Simulation summary

compound  case  method  remark  quadrupolar coupling constant of ⁹¹Zr [MHz]  atomic spin population (Voronoi partitioning) [electrons]
m-zirconium oxide  Nb-F pair (Nb_{Zr}–F_{i}), charge +1, spin 1/2, about C1 symmetry, nucleus: Zr with 7 O at 2.05 to 2.28 Å, 4.27 Å from the atom with the most spin  PBEsol on HSE06 geometries  a lower, rearranged state exists  -27.0  0.007